DFT results

the reaction Rh(acac)3(g) + 9 H2O(g) → Rh(s) + 15 CO(g) + 39/2 H2(g), acac: acetylacetonate; RPBE//rev-vdW-DF2 (remark: this method missed its lab check, putting depositions too far uphill); electronic contribution to the reaction energy 21.12 eV; Δ$_{r}$G at 200 °C, p$_{i}$ = 1 bar for every gas 0.47 eV; Δ$_{r}$G at 300 °C, p$_{i}$ = 1 bar for every gas -2.87 eV; Δ$_{r}$G at 400 °C, p$_{i}$ = 1 bar for every gas -6.24 eV
perovskite SrTiO$_{3}$/BaTiO$_{3}$ (001) superlattice, 1 and 3 cation planes in turn, stress-free, space group Cm, pseudocubic axes a ≤ b; PBEsol (remark: not checked against measurements; the cell is polar, so this may be a frozen ferroelectric's response; omits the quantum motion that keeps real SrTiO3 non-polar); ionic dipole moment per unit volume from formal charges 21.2 μC cm⁻²
bare W(110), inhibitor layer of butylsilane (bound by SiH3(nBu) → SiC4H11* + ½ H2), 1.48 nm² cell; rev-vdW-DF2//r2SCAN+rVV10 (remark: r2SCAN+rVV10 missed its lab check on layers' densities and losses); reaction energy per additional molecule on increasing the coverage from 0 to 0.7 nm⁻² -2.52 eV; reaction energy per additional molecule on increasing the coverage from 0.7 to 1.3 nm⁻² -2.62 eV; reaction energy per additional molecule on increasing the coverage from 1.3 to 2 nm⁻² -2.59 eV; reaction energy per additional molecule on increasing the coverage from 2 to 2.7 nm⁻² -2.50 eV; reaction energy per additional molecule on increasing the coverage from 2.7 to 3.4 nm⁻² -2.90 eV; reaction energy per additional molecule on increasing the coverage from 3.4 to 4 nm⁻² -3.38 eV
clean (110)-oriented RuAl surface, surface Ru atom (bonded to 6 Al and 4 Ru, and to Cl of the adsorbate; 0.1 Å above the adsorbate-free surface's top heavy atom; one of 2 alike) beside reacted SiH3Cl (split into SiH (on Ru), 2 × H (on Ru) and Cl (on Al and Ru)), areal coverage of 1.00 per square nanometer; RPBE ΔSCF on r2SCAN+rVV10 geometries (remark: its lab check passed, but had no case like this; other products may be lower); Ru 3d5/2 BE shift from the substrate signal -0.01 eV
amorphous In-Ga-Zn oxide (In:Ga:Zn = 2:1:3), In atom (neighbours O at 2.04, 2.05, 2.20, 2.24 and 2.34 Å; nearest metal In at 3.21 Å; 2.52 Å from the defect) at an O vacancy (charge +2; the missing O was bonded to 2 In and 2 Zn; nearest metals Zn at 2.5 Å, Zn at 2.5 Å, In at 2.5 Å, In at 3.0 Å and Zn at 3.1 Å); r2SCAN ΔSCF (remark: not checked against measurements; a learned potential made the glass; without the cell's charged background, about 0.2 eV higher per unit of positive charge); ΔE$_{B}$(In 3d) with respect to the pristine-film In average 0.51 eV
isolated system of one neutral iron atom and one neutral mercury atom, lowest-energy electronic state found; scalar-relativistic r2SCAN; E$_{HOMO}$ at R = 0.35 Å -4.39 eV; E$_{HOMO}$ at R = 0.4 Å -4.85 eV; E$_{HOMO}$ at R = 0.45 Å -5.00 eV; E$_{HOMO}$ at R = 0.5 Å -5.23 eV; E$_{HOMO}$ at R = 0.6 Å -5.44 eV; E$_{HOMO}$ at R = 0.7 Å -4.90 eV
gas-phase dissociative ionization e⁻ + Ni(CO)3(CNMe) → Ni(CO)2(CNMe)⁺ + CO + 2 e⁻, CNMe: methyl isocyanide; ωB97M-V//ωB97X-D3(BJ) (remark: not checked against measurements; far from the other functionals; the double hybrid and the other functionals disagree); E$_{th}$ (thermochemical, 0 K) 7.47 eV
(301)[010] STGB in β-Sn; r2SCAN (remark: not checked against measurements; r2SCAN puts another bulk phase lower; may depend on the cell's size); work of decohesion to relaxed, pristine free surfaces 0.88 J m⁻²
α-cristobalite SiO$_{2}$(101) with 4.9 F atoms per nm², ligand transfer F* + BBr3 → Br* + BFBr2, which hands Br to a top Si atom (originally bonded to 3 O and 1 F), simulation cell with a 1.63 nm² cross-section parallel to the surface; transition-state theory on rev-vdW-DF2//r2SCAN+rVV10 (remark: r2SCAN+rVV10 missed its lab check on barriers); base-10 logarithm of the forward rate per unoccupied site in s⁻¹, from the gas at 1 Torr, 150 °C -13.0; base-10 logarithm of the forward rate per unoccupied site in s⁻¹, from the gas at 1 Torr, 250 °C -10.5; base-10 logarithm of the forward rate per unoccupied site in s⁻¹, from the gas at 1 Torr, 350 °C -8.7; log10 of the surface reaction rate constant in s⁻¹ at 150 °C, from the adsorbed state -4.2; log10 of the surface reaction rate constant in s⁻¹ at 250 °C, from the adsorbed state -1.2; log10 of the surface reaction rate constant in s⁻¹ at 350 °C, from the adsorbed state 0.9
the gas-phase dissociation GaH2(OH) → GaH2 + OH; r2SCAN-D4//ωB97X-D3(BJ) (remark: not checked against measurements); BDE(0 K) 4.47 eV
RuI$_{3}$ on CsCl-structured RuSi(110), mixed Ru/Si termination; RPBE//rev-vdW-DF2 (remark: the same calculation in rev-vdW-DF2 missed its lab check); adsorbate binding energy (negative = attractive) -3.40 eV; energy of formation from Ru(s), HI(g) and H$_{2}$(g) -2.23 eV
Ru(0001) with one hcp-bound O atom per four top-layer Ru atoms (2×2 periodicity), C atom (bonded to 2 H and 2 C; one of 2 alike) of intact adsorbed Ru(EtCp)2, areal coverage of 0.99 per square nanometer; RPBE ΔSCF on r2SCAN+rVV10 geometries (remark: its lab check passed, but had no case like this); C 1s binding energy (referenced to the Fermi level, calibrated to one measured line) 284.95 eV
MeCHO adsorbed on β-Si3N4(0001) with 6.0 NH2 and 6.0 NH per nm², molecularly adsorbed at 0.67 per nm²; HSE06-D3//r2SCAN+rVV10 (remark: not checked against measurements; at best metastable, as a reacted form is lower in r2SCAN+rVV10); electronic adsorption energy ΔE$_{ads}$, exothermic negative -0.42 eV
thermal (plasma-free) ALD of Ir on Ir(211), Ir(acac)(CO)$_{2}$ + H$_{2}$O chemistry, doses: 10 Pa for 2 s then 100 Pa for 10 s, with 5 s purges, acac: acetylacetonate; a mean-field microkinetic model on r2SCAN+rVV10//rev-vdW-DF2 (worse than guessing on published processes) (remark: this model missed its lab check; every site acts as a step edge in the model; the precursor already loosens a ligand as it lands; the model has no sink for the precursor's carbon, so any that stays limits growth; self-limited growth); net growth per cycle (GPC) of Ir at 300 °C 4.5 atoms/nm²; net growth per cycle (GPC) of Ir at 400 °C 6.8 atoms/nm²
Bi-substituted Si$_{3}$Ge (P-4m2, 12.5% of the Ge sublattice, dopant concentration 1.5×10²¹ cm⁻³), ordered alloy, neutral dopants in a periodic supercell, undoped r2SCAN lattice parameters, without SOC; LAK on r2SCAN geometries (remark: the same calculation in HSE06 missed its lab check); electron optical mass parallel to c for the rigid-band host at equal carrier concentration 0.508 m_e; m*$_{opt}$ ⊥ c (undoped host, rigid bands, same n) 0.457 m_e
B3-type ZnO:Ti with cation-site occupancies of 2.08% Ti and 2.08% compensating vacancies, zero stress, one Zn$_{46}$TiO$_{48}$ special quasirandom structure (SQS); HSE06 on r2SCAN+rVV10 geometries (remark: not checked against measurements); energy relative to the wurtzite phase 25.0 meV per formula unit